Calculated properties

Crystal	Space group	System	Functional	Surface energy [J/m²]
B19 WIr	Pmma	(100) surface, 8.9 Å film	r2SCAN	2.81